Computed values

Os2Al2Si (space group No. 139) was studied in r²SCAN, where its modulus of rigidity (G) equals 106 GPa and its Young's modulus equals 276 GPa.
YGeTe (space group No. 164) was studied in r²SCAN+D4, where its modulus of rigidity (G) equals 13 GPa and its Young's modulus equals 33 GPa.